Crystal & Space group & System & Theory & Remark & Result \\
\hline
Ru2Si & Pnma & Co substituting for Ru (site 2 of 2), 1 in 16 & rev-vdW-DF2 & - & density of states within about 0.4 eV of the Fermi energy 0.803 states/eV per atom \\
barium bismuthate (BaBiO3) & #146 & Sn dopant on a Bi site (Sn_Bi) (site 2 of 2), site fraction 1/8 & mBEEF & - & total spin moment m_s of the cell 1 Bohr magnetons; highest spin moment of any atom 0.181 Bohr magnetons \\
TiFe2Rh & - & (110) film, about 8 Å thick, with Os for the outermost Fe & MS-B86bl & - & work function φ 4.4 eV \\
Ti2Mo6Al & #12 & - & DFT (PBEsol) & - & volume per atom 15 Å3/atom \\
Sn2Ge3SeTe4(11-20) slab & #160 & 8.5 Å thick film & DFT (r2SCAN) & - & conduction band minimum below the vacuum level 4.0 eV \\
CaPdIn & #157 & neutral interstitial N atom (N_i), 27 atoms per supercell & DFT (PBEsol) & - & density of states within about 0.4 eV of the Fermi energy 0.462 states/eV per atom \\
SrCuZn3 & Cmcm & - & DFT (PBEsol) & - & bulk modulus B_0 60 GPa \\
tetragonal lanthanum vanadate & - & In dopant on a vanadium site (In_V), site fraction 1/6 & DFT (r2SCAN) & doubtful: the moment doesn't fit the electron count, so bands are partly filled on this k-mesh & total spin moment m_s of the cell 0.666 Bohr magnetons; highest spin moment of any atom 0.057 Bohr magnetons \\
Sr2GeN2 & Cmce & (110) surface, 4.8 Å film & DFT (r2SCAN) & - & mean nearest-neighbour distance 2.099 Å; separation of the film's two opposite outermost atomic planes 4.624 Å; closest atom–atom distance 1.812 Å \\
Ti2TaZn6 & #191 & - & PET-MAD-S 1.6 (machine-learned potential) & - & enthalpy of formation -0.2 eV atom⁻¹ \\
L12 TiRh3 & - & Cu dopant on a Ti site (Cu_Ti), site fraction 1/8 & DFT (PBEsol) & - & substitutional energy 3.2 eV \\
In4GaAs3Sb2(010) slab & #8 & 8.7 Å thick film & DFT (PBEsol) & - & surface energy per unit area 0.5 J/m2 \\
Al3BN2P2(11-20) slab & #156 & 6.6 Å thick film & DFT (PBEsol) & - & ionisation energy 5.2 eV \\
VCoAs & #62 & Hf dopant on a vanadium site (Hf_V), site fraction 1/8 & PBEsol+DMFT & - & long-time d-shell moment in the paramagnet (maximum over sites) 0.844 Bohr magnetons; largest equal-time local magnetic moment of any d shell 2.058 Bohr magnetons \\
HfTi3C2N2 & #123 & neutral C antisite on the N site (C_N) (next to 6 Ti), 32 atoms per supercell & DFT (r2SCAN) & - & density of states within about 0.4 eV of the Fermi energy 0.276 states/eV per atom \\
W4Mo4Cr & Fmmm & (010) surface, 9.3 Å film & HSE12s & doubtful & density of states within about 0.2 eV of the Fermi energy 0.479 states/eV per atom \\
rubidium hexafluorobismuthate (RbBiF6) & #148 & (11-20) slab, 11.7 Å thick film & hybrid DFT (HSE06) & - & ionisation energy 11.4 eV \\
LaY2Sc3O9 & Cm & - & DFT (PBEsol) & - & volume per atom 13 Å3/atom \\
Y3Cu4Zn2(010) slab & #12 & 8.5 Å thick film & vdW-DF3-opt2 & - & density of states within about 0.2 eV of the Fermi energy 0.707 states/eV per atom \\
MgIn8 & #139 & - & hybrid DFT (HSE06) & - & lowest optical phonon frequency at Γ (imaginary shown as negative) 30.33 cm-1 \\
ZnPbF6 & R-3 & (10-10) surface, 7.6 Å film & vdW-DF2 & doubtful: it includes the strain energy of another functional's geometry & surface energy per unit area 0.7 J/m2 \\
Ni10Sn3 & #176 & Sb dopant on a Sn site (Sb_Sn), site fraction 1/6 & DFT (r2SCAN) & - & substitutional energy 0.0 eV \\
Hf2TiN2 & #12 & - & PBEsol+DMFT & - & long-time d-shell moment in the paramagnet (maximum over sites) 0.090 Bohr magnetons; largest equal-time local magnetic moment of any d shell 1.497 Bohr magnetons; quasiparticle mass enhancement 1.075 \\
MgCdZnS3 & Cm & Ga substituting for Cd, 16.7% Ga & DFT (r2SCAN) & doubtful: the moment doesn't fit the electron count, so bands are partly filled on this k-mesh & total spin moment m_s of the cell 0.889 Bohr magnetons; highest spin moment of any atom 0.241 Bohr magnetons \\
H2MnPCO6 & #12 & Si dopant on a P site (Si_P), site fraction 1/4 & HISS & - & calculated max. energy gap near E_F 3.692 eV; calculated energy gap between occupied and unoccupied states 0.000 eV; total spin moment m_s of the cell 19 Bohr magnetons; highest spin moment of any atom 4.460 Bohr magnetons \\
Zr3Ti3Ge2P & #189 & W dopant on a Ti site (W_Ti), site fraction 1/9 & TM & - & density of states within about 0.4 eV of the Fermi energy 0.572 states/eV per atom \\
PtNb2S6 & #12 & freestanding sheet, 1-layer & r2SCAN+rVV10 & doubtful: it includes the strain energy of another functional's geometry & enthalpy of formation -0.9 eV atom⁻¹ \\
Zr3Mn3Ge2Si & #189 & - & DFT (PBEsol) & - & lowest optical phonon frequency at Γ (imaginary shown as negative) 98.88 cm-1 \\
Rb2Ni3S4 & #69 & - & hybrid DFT (HSE06) & doubtful: it includes the strain energy of another functional's geometry & enthalpy of formation -1.0 eV atom⁻¹ \\
Li5CuO4 & P-1 & - & hybrid DFT (HSE06) & - & calculated energy band gap 2.8 eV \\
Ru2O5(100) slab & #12 & 7.7 Å thick film & WC & - & density of states within about 0.2 eV of the Fermi energy 0.608 states/eV per atom \\
ZrCuSi & Pnma & - & vdW-DF3-opt2 & - & calculated energy band gap 0.0 eV \\